YNi5B2 (space group Immm, No. 71), neutral Y vacancy (VY), 32-atom supercell / r2SCAN meta-GGA / density of states within about 0.4 eV of the Fermi energy 0.504 states/eV per atom
ordered PbS0.6Te0.4 (space group R-3m, No. 166) / r2SCAN meta-GGA (remark: doubtful) / effective mass of electrons 0.18 m₀
VMo2 (space group Cmcm, No. 63), (010) surface, 13.0 Å slab / r²SCAN+SOC / vacuum work function 4.57 eV
In3GaP2Sb2 (space group P1, No. 1), As atom occupying a Sb lattice site (AsSb) (site 2 of 2), 1-in-8 replacement / HSE12+SOC / computed largest spacing between adjacent energy levels near the Fermi level 0.454 eV / computed E_gap (HOMO-LUMO) 0.454 eV
Hg6TeSSe4 (space group Cm) / WC (remark: doubtful: it includes the strain energy of another functional's geometry) / formation enthalpy -0.19 eV per atom
LaPt2Zn2 (space group I4/mmm), Ga substituting for Zn, 25% Ga / HSE06 hybrid DFT / density of states within about 0.4 eV of the Fermi energy 0.413 states/eV per atom
RhZn2Ga (space group P63/mmc, No. 194), (0001) surface, 7.9 Å slab / HSE06 hybrid DFT (remark: doubtful: it includes the strain energy of another functional's geometry) / surface energy σ 1.11 J/m²
Ca2NiAgC (space group P4/mmm, No. 123) / r2SCAN meta-GGA / density of states within about 0.4 eV of the Fermi energy 0.356 states/eV per atom
Ta2MoCo9 (space group P-3m1), (0001) surface, 18.6 Å film / r²SCAN+rVV10 / density of states within about 0.2 eV of the Fermi energy 0.927 states/eV per atom
La6AlBi (space group P4/mmm) / GGA-PBEsol / density of states within about 0.4 eV of the Fermi energy 1.195 states/eV per atom
six-layer hexagonal BaRuO3, H atom occupying an O lattice site (HO) (site 1 of 2), 1-in-18 replacement / OFR2 / density of states within about 0.4 eV of the Fermi energy 0.642 states/eV per atom
CaTiF6 (space group R-3, No. 148), In atom occupying a Ti lattice site (InTi), 1-in-4 replacement / GGA-PBEsol (remark: doubtful) / net spin magnetization integrated over the cell 0.996 μB
AuCu (space group R-3m), (11-20) surface, 12.7 Å film / MACE-MPA-0 (machine-learned potential) / surface energy σ 0.99 J/m²
CoNiAl6 (space group R3m, No. 160) / GGA-PBEsol / computed band gap 0.00 eV
Ca2Cu3O5 (space group Cmmm, No. 65) / r2SCAN meta-GGA / lattice parameter along the a axis 3.856 Å / lattice parameter b 19.05 Å / cell parameter along the c axis 3.191 Å / density 4.970 g/cm3 / mean nearest-neighbour (NN) spacing 2.016 Å / minimum distance between any two atoms 1.878 Å
Cu2SiS3 (space group Imm2, No. 44), (100) surface, 10.9 Å slab / HISS / EA 4.36 eV